First-principles data

Task: estimate the r2SCAN+U result for Cr2Ni5O8 (Immm, No. 71).
Answer: atomic volume 9.6 Å³ per atom

Task: estimate the r2SCAN meta-GGA result for the Mn5Ge(131) surface (Cmmm, No. 65).
Answer: E_surf 1.38 J/m2

Q: What does r2SCAN+U give for V3La4SiO16 (P-4m2, No. 115)?
A: The heat of formation is -3.17 eV atom⁻¹.

Q: What does HSE06 hybrid DFT give for VAg2RbO4 (I-42m, No. 121)?
A: The calculated bandgap is 2.76 eV.

Task: estimate the r2SCAN meta-GGA result for ZrHf4C5 (I4/m, No. 87).
Answer: net magnetic moment μ 0.00 μ_B/atom

Q: What does r2SCAN meta-GGA give for the IrCuO2(01-12) surface (R-3m, No. 166) (on: cation)?
A: The ΔE_ads(CO) at a metal/metalloid cation site is -2.87 eV, the ΔE_ads(H2O) at a metal/metalloid cation site is -1.26 eV and the relative energy of adsorption ΔE_ad(CO) − ΔE_ad(H2O) at a surface metal or metalloid ion is -1.61 eV.

Task: estimate the r2SCAN meta-GGA result for Co2Ir3 (C2/m).
Answer: rigidity modulus 145 GPa and Young's modulus E 370 GPa

Task: estimate the r2SCAN meta-GGA result for Hf2LiN3 (P63/mmc, No. 194).
Answer: net magnetic moment μ 0.00 μ_B/atom

Q: What does r2SCAN meta-GGA give for DySrCsSe3 (P21/c, No. 14)?
A: The density is 5.29 g cm⁻³.

Task: estimate the r2SCAN meta-GGA result for Ag8BeV7F48 (C2/m).
Answer: density 3.93 g cm⁻³, energy relative to competing phases 39 meV atom⁻¹, E_coh 4.05 eV atom⁻¹ and electronic density of states at the Fermi level N(E_F) 0.16 per eV per atom

Q: What does r2SCAN meta-GGA give for Sc6Ge2VS6 (Fm-3m, No. 225)?
A: The density is 3.72 g cm⁻³, the energy relative to competing phases is 47 meV atom⁻¹, the E_coh is 5.38 eV atom⁻¹ and the electronic density of states at the Fermi level N(E_F) is 0.04 per eV per atom.

Task: estimate the GGA-PBEsol result for AlZn2CuZr2 (C2/m, No. 12).
Answer: average energy of a set of vacancies 1.88 eV